Crystal & System & Functional & Remark & Lower limit of log10 of the uptake rate on Cu(111) over that on HfO2 (150 °C) & Lower limit of log10 of the uptake rate on Cu(111) over that on HfO2 (250 °C) & Lower limit of log10 of the uptake rate on Cu(111) over that on HfO2 (350 °C) & Upper limit of log10 of the uptake rate on Cu(111) over that on HfO2 (150 °C) & Upper limit of log10 of the uptake rate on Cu(111) over that on HfO2 (250 °C) & Upper limit of log10 of the uptake rate on Cu(111) over that on HfO2 (350 °C) \\
\hline
Cu(111) (clean) vs. a-HfO2 (6.7 OH nm⁻²) & initial uptake of dimethylbis(methylcyclopentadienyl)hafnium with no inhibitor, p_precursor = 10 Pa & transition-state theory on r2SCAN+rVV10 (no better than guessing on published processes) & this method missed its lab check on sticking probabilities; first steps on ideal surfaces, not a film's selectivity; one patch of a glass that a learned potential made; the limits are for a further step that takes 1 s or no time; this approach missed its lab check on selectivity; uptake on Cu(111) may be too high; uptake on HfO2 is rough & -4.6 & -2.0 & -1.3 & 1.5 & 0.4 & 0.5 \\